Computed values

Rh3P3I5F [P31m] / rVV10 / incompressibility: 40 GPa
Fe5Ni [P4/mmm] / r²SCAN (remark: not the ground state) / unit-cell parameter a: 2.473 Å / c-axis lattice parameter: 11.52 Å / mass per unit volume: 7.964 g/cm3 / mean nearest-neighbour distance: 2.473 Å / shortest Ni–neighbor distance in the first coordination shell: 2.473 Å / longest Ni–X distance (X = first-shell neighbor): 2.499 Å
ZrAu2CuZn2 [C2/m, no. 12] / r²SCAN / unit-cell parameter a: 7.578 Å / b lattice parameter: 4.386 Å / c-axis lattice parameter: 5.923 Å / mass per unit volume: 11.46 g/cm3 / mean nearest-neighbour distance: 2.652 Å / average distance between Zr and its 14 nearest neighbours: 3.008 Å
Mg2PbS3 [P-3m1] / HSE06 / calculated direct gap Eg,dir: 2.630 eV